First-principles data

## B2NP in P3m1, (11-20)-oriented surface, d_slab = 7.2 Å
PBE results
valence band maximum below the vacuum level: 4.9 eV

## 1T-HfS2 in P-3m1, sheet, 2 layers
LDA results
valence band maximum below the vacuum level: 6.4 eV

## InGaAl3As5 in R3m, (11-20) surface, 6.2 Å film
PBE results
valence band maximum below the vacuum level: 5.2 eV

## GaAl2Sb3, (11-20) film, about 9 Å thick ({110} on the underlying cubic axes), with Bi for the outermost Sb
PBE+D3(BJ) results
valence band maximum below the vacuum level: 4.1 eV

## RbTiPBr2 in P-6m2, (11-20)-oriented surface, d_slab = 8.4 Å
PBEsol results
valence band maximum below the vacuum level: 4.3 eV

## α-PbF2 in Pnma, (001)-oriented surface, d_slab = 11.5 Å
HSE06@PBE results
valence band maximum below the vacuum level: 7.3 eV

## wurtzite InAs, (11-20)-oriented surface, d_slab = 4.3 Å
r2SCAN results
valence band maximum below the vacuum level: 5.5 eV
lab value: InAs (F-43m): ionisation energy = 5.31 eV (photothreshold)

## rutile GeO2 in P4_2/mnm, (001)-oriented surface, d_slab = 8.7 Å
HSE06@PBE results
valence band maximum below the vacuum level: 8.5 eV

## Hg3S2Te in P3m1, (11-20)-oriented surface, d_slab = 4.4 Å
r2SCAN results
valence band maximum below the vacuum level: 5.5 eV

## W4Te5Se3, sheet
PBE results
remark: doubtful
valence band maximum below the vacuum level: 4.7 eV

## PbSnSeTe in R3m, (11-20)-oriented surface, d_slab = 6.7 Å
LDA results
valence band maximum below the vacuum level: 4.7 eV

## Hf3S3TeSe2, isolated sheet
PBEsol results
valence band maximum below the vacuum level: 5.4 eV

## ordered GaP0.2As0.8 in R3m, (11-20)-oriented surface, d_slab = 4.0 Å
PBEsol results
valence band maximum below the vacuum level: 5.3 eV

## Bi3SbTe6 in Pm, isolated sheet, 2 layers thick
r²SCAN+rVV10 results
remark: doubtful
valence band maximum below the vacuum level: 5.2 eV

## Al2SeS, sheet
PBEsol results
remark: doubtful
valence band maximum below the vacuum level: 5.3 eV

## CaSiGe in R3m, (11-20)-oriented surface, d_slab = 9.7 Å
r2SCAN results
valence band maximum below the vacuum level: 3.2 eV